Q: What does DFT-r2SCAN give for trigonal Ga3Al3P2Sb4 in P3m1 (in the Ga3Al3As2Sb4 lattice)?
A: The avg. NN distance r_NN is 2.544 angstrom and the average distance from the P site to its 4 nearest neighbors is 2.510 angstrom.

Q: What does DFT-r2SCAN give for hexagonal tungsten disilicide (uniaxial strain ∥ [1-100]: +1%, transverse dimensions constant)?
A: The avg. NN distance r_NN is 2.565 angstrom, the shortest Si nearest-neighbour distance is 2.558 angstrom and the maximum first-shell bond length around silicon is 2.697 angstrom.

Q: What does DFT-r2SCAN give for CsSrTlI6 in P312 (on the lattice of CsSrInI6)?
A: The avg. NN distance r_NN is 3.141 angstrom and the average distance from the Tl site to its 6 nearest neighbors is 3.023 angstrom.

Task: estimate the DFT-r2SCAN result for CaLiBi in I4/mmm (on the lattice of CaMgBi).
Answer: avg. NN distance r_NN 3.138 angstrom and average distance from the Li site to its 12 nearest neighbors 3.306 angstrom

Task: estimate the DFT-PBEsol result for tetragonal MnGaSn in I4mm (in the MnAlSn lattice).
Answer: avg. NN distance r_NN 2.591 angstrom and average distance from the Ga site to its 14 nearest neighbors 2.880 angstrom

Q: What does DFT-r2SCAN give for tetragonal Pt5InP in P4/mmm (in the Pt5AlP lattice)?
A: The avg. NN distance r_NN is 2.506 angstrom and the average distance from the In site to its 12 nearest neighbors is 2.800 angstrom.

Task: estimate the DFT-r2SCAN result for monoclinic K2Tl3InCl6 in C2 (in the K2Tl3InBr6 lattice).
Answer: avg. NN distance r_NN 3.153 angstrom and average distance from the Cl site to its 6 nearest neighbors 3.330 angstrom

Task: estimate the DFT-r2SCAN result for cubic Cu7Ge in Fm-3m (under +2.25% shear between [110] and [001]).
Answer: avg. NN distance r_NN 2.540 angstrom, shortest Ge nearest-neighbour distance 2.540 angstrom and maximum first-shell bond length around germanium 2.581 angstrom

Q: What does DFT-r2SCAN give for cubic ordered Mo0.75W0.25 in Pm-3n (in the Ta3W lattice)?
A: The avg. NN distance r_NN is 2.686 angstrom and the average distance from the Mo site to its 14 nearest neighbors is 3.032 angstrom.

Q: What does DFT-r2SCAN give for rhombohedral Cu2AlGa3O8 in R-3m?
A: The avg. NN distance r_NN is 1.920 angstrom, the lattice constant a is 5.919 angstrom, the lattice parameter c is 13.96 angstrom, the average distance d_avg from Al to the 6 nearest atoms is 1.918 angstrom and the average distance d_avg from Ga to the 6 nearest atoms is 1.987 angstrom.

Q: What does DFT-r2SCAN give for trigonal Cd2PbSTe2 in P3m1 (in the Cd2HgSTe2 lattice)?
A: The avg. NN distance r_NN is 2.689 angstrom and the average distance from the Pb site to its 4 nearest neighbors is 3.029 angstrom.

Task: estimate the DFT-r2SCAN result for hexagonal perovskite Ba5Ta4O15 (+3% (0001) biaxial strain, out-of-plane dimension fixed).
Answer: avg. NN distance r_NN 2.119 angstrom, shortest Ba nearest-neighbour distance 2.731 angstrom and maximum first-shell bond length around barium 3.041 angstrom